Simulation summary

Task: estimate the r2SCAN-L result for sodium hexafluorohafnate (Na₂HfF₆) (Immm).
Answer: mean electron effective mass 4.39 m_e

Task: estimate the PET-OMat-S (machine-learned potential) result for La₃CuHfS₇ (P6₃) (remark: doubtful: it relaxed to a cell whose proportions differ from the given one's by over 8%; without LO-TO splitting).
Answer: highest zone-center phonon frequency 374 cm-1

Task: estimate the HSE result for CuBS2 (I-42d) (+2.25% shear strain between [110] and [001]).
Answer: mean distance to the nearest neighbour 2.020 Å, shortest distance from S to its first shell of neighbours 1.928 Å and longest distance from S to its first shell of neighbours 1.948 Å

Q: What does GGA-PBEsol give for Cu₂CoTiSe₄ (I4̄2m)?
A: The density of states within about 0.2 eV of the Fermi level is 0.535 states/eV per atom, the spin polarisation near the Fermi level is -87.90 % and the largest spin moment on one atom is 1.941 μB.